First-principles data

crystal & space group & functional & shear modulus [GPa] & elastic modulus (E) [GPa] \\
\hline
CoIn$_{2}$S$_{4}$ thiospinel & - & r2SCAN+rVV10 & 33 & 87 \\
BiInF$_{6}$ (bismuth indium fluoride) & R$\bar{3}$ & r2SCAN+rVV10 & 14 & 36 \\